First-principles data

compound  case  theory  remark  transition level above valence band of amorphous InGaZnO4 (+1/-1) [eV]
copper on the gallium site near the interface of a-SiO₂ on a-InGaZnO₄  2.8 Å into the amorphous InGaZnO4 from interface 1  TASK  one site in one model; the glass itself may hold the carrier; includes a wider rearrangement of the stack; involves a charge at which the stack's own anions bond to each other  0.18